HLaS(100) surface [#129], film thickness 8.1 Å
functional: DFT (PBE)
IP: 4.2 eV

BiGaTa2Se8 [P2], sheet, 1 layer
functional: DFT (PBE)
IP: 5.6 eV